Within LAK on r2SCAN+rVV10 geometries, Cl-substituted 2H-MoSe2 (P63/mmc, 2.08% of Se replaced, N_Cl = 6.7×10²⁰ cm⁻³) (bulk layered structure, periodically repeated neutral impurities, r2SCAN+rVV10 lattice of the pure host, spin-orbit coupling not included) (remark: not checked against measurements) is found to have an energy of the conduction valley at 0.25 of the way from K to H relative to the band edge (undoped host) of 0.172 eV, a change on doping in the energy of the conduction valley at 0.25 of the way from K to H relative to the band edge of 0.052 eV, a depth of the valence valley at K below the valence band edge (undoped host) of 0.315 eV and a change on doping in the depth of the valence valley at K below the valence band edge of -0.003 eV.